DFT results

Cr substituting for Al (CrAl) in 2H-AlN (charge +2, spin 1/2, about Cs symmetry, nucleus: Al with 4 N at 1.87 to 1.97 Å, 3.12 Å from the atom with the most spin, mean of 2 alike) was studied in HSE06, where its quadrupole coupling eQVzz/h of ²⁷Al equals 8.27 MHz, its field-gradient asymmetry η equals 0.26, its net spin on the atom (in its Voronoi cell) equals 0.005 electrons, its net s spin on the atom (in its PAW sphere) equals 0.001 electrons and its net p spin on the atom (in its PAW sphere) equals 0.003 electrons.
Within HSE06, the C-C pair (CO–CAl) in α-Al2O3 (R-3c, no. 167) (charge 0, spin 1/2, about C1 symmetry, nucleus: Al with 5 O at 1.83 to 1.98 Å and 1 C at 2.23 Å, 2.23 Å from the atom with the most spin) is found to have a quadrupole coupling eQVzz/h of ²⁷Al of 3.20 MHz, a field-gradient asymmetry η of 0.50, a net spin on the atom (in its Voronoi cell) of 0.026 electrons, a net s spin on the atom (in its PAW sphere) of 0.002 electrons, a net p spin on the atom (in its PAW sphere) of 0.007 electrons and a net d spin on the atom (in its PAW sphere) of 0.005 electrons.
Within DD-PBE0 on HSE06 geometries, Al on Zr's site next to Y on Hf's site in HfZrO4 (Pc) (polar orthorhombic phase, Hf and Zr in alternate (001) planes, charge -1, spin 1/2, about C1 symmetry, nucleus: Al with 6 O at 1.92 to 2.01 Å, part of the defect, 1.92 Å from the atom with the most spin) (remark: this charge is never the stable one) is found to have a quadrupole coupling eQVzz/h of ²⁷Al of 3.29 MHz and a net spin on the atom (in its Voronoi cell) of -0.008 electrons.
The Mg-Al pair (MgSi–AlSi) in beta-Si3N4 (charge 0, spin 1/2, about C1 symmetry, nucleus: Al with 4 N at 1.79 to 1.96 Å, part of the defect, 4.65 Å from the atom with the most spin) was studied in HSE06, where its quadrupole coupling eQVzz/h of ²⁷Al equals 10.6 MHz, its field-gradient asymmetry η equals 0.63 and its net spin on the atom (in its Voronoi cell) equals 0.000 electrons.
Within r2SCAN on HSE06 geometries, Al on La's site next to interstitial O in hexagonal La2O3 (P-3m1) (charge +1, spin 1/2, about C1 symmetry, nucleus: Al with 4 O at 1.80 to 1.84 Å, part of the defect, 2.33 Å from the atom with the most spin) is found to have a quadrupole coupling eQVzz/h of ²⁷Al of 8.32 MHz and a net spin on the atom (in its Voronoi cell) of -0.006 electrons.